compound & symmetry & functional & result \\
\hline
TaFeCo & Imma & r2SCAN meta-GGA & log moment slope with log volume 1.30 \\
triclinic manganese indium oxide Mn3In2O8 & P-1 & r2SCAN+U & log moment slope with log volume 0.33; hydrostatic bulk modulus 159 GPa \\